Simulation summary

[LAK] Zr2Al3 in Fdd2: power reflection coefficient at 589 nm = 50.70 %, n(589 nm) = 3.259, imaginary refractive index (589 nm) = 2.881, n(193 nm) = 1.734, imaginary refractive index (193 nm) = 2.648
[r²SCAN] ZrPt₆Cu intermetallic in P4/mmm, #123, at 4 gigapascals: power reflection coefficient at 589 nm = 58.87 %, n(589 nm) = 4.448, imaginary refractive index (589 nm) = 3.684, n(193 nm) = 1.303, imaginary refractive index (193 nm) = 1.888
[r²SCAN] PdZrF6 in R-3, at 4.5 GPa: power reflection coefficient at 589 nm = 4.003 %, n(589 nm) = 1.500, imaginary refractive index (589 nm) = 0.011, n(193 nm) = 1.339, imaginary refractive index (193 nm) = 0.227
[r²SCAN] In2Al5N6As in R3m: power reflection coefficient at 589 nm = 14.91 %, n(589 nm) = 2.182, imaginary refractive index (589 nm) = 0.364, n(193 nm) = 2.166, imaginary refractive index (193 nm) = 1.462
[SCAN] HfZr2TiN2 in Amm2: power reflection coefficient at 589 nm = 47.35 %, n(589 nm) = 3.164, imaginary refractive index (589 nm) = 2.589, n(193 nm) = 1.990, imaginary refractive index (193 nm) = 1.933
[GGA-PBEsol] CaPdMg₆ intermetallic in P4/mmm, #123: power reflection coefficient at 589 nm = 75.83 %, n(589 nm) = 1.220, imaginary refractive index (589 nm) = 3.908, n(193 nm) = 0.332, imaginary refractive index (193 nm) = 1.236
[GGA-PBEsol] niobium tungsten oxide (Nb₂WO₈) in Cm, #8: power reflection coefficient at 589 nm = 21.16 %, n(589 nm) = 2.703, imaginary refractive index (589 nm) = 0.021, n(193 nm) = 1.272, imaginary refractive index (193 nm) = 1.157
[AM05] CuAu-type NbIr, [001] axis strained uniaxially by +2%: power reflection coefficient at 589 nm = 58.81 %, n(589 nm) = 4.343, imaginary refractive index (589 nm) = 3.692, n(193 nm) = 1.199, imaginary refractive index (193 nm) = 2.776
[GGA-PBEsol] Zr2AuIn3 in R-3m, on the lattice of Zr2AuAl3: power reflection coefficient at 589 nm = 48.12 %, n(589 nm) = 3.069, imaginary refractive index (589 nm) = 2.666, n(193 nm) = 1.476, imaginary refractive index (193 nm) = 2.752
[r²SCAN] nickel antimonide (Ni₃Sb₄) in C2/m, #12, at 7.5 gigapascals: power reflection coefficient at 589 nm = 59.39 %, n(589 nm) = 2.595, imaginary refractive index (589 nm) = 3.555, n(193 nm) = 1.174, imaginary refractive index (193 nm) = 2.554
[GGA-PBEsol] Al₃B₄N₆As in R3m, #160, (0001) plane strained biaxially by +0.8%: power reflection coefficient at 589 nm = 10.75 %, n(589 nm) = 1.956, imaginary refractive index (589 nm) = 0.166, n(193 nm) = 2.772, imaginary refractive index (193 nm) = 1.188
[r²SCAN] Co4IrPtNi2Al8 in Fmm2, on the lattice of Ru4IrPtNi2Al8: power reflection coefficient at 589 nm = 43.73 %, n(589 nm) = 2.328, imaginary refractive index (589 nm) = 2.339, n(193 nm) = 2.029, imaginary refractive index (193 nm) = 2.293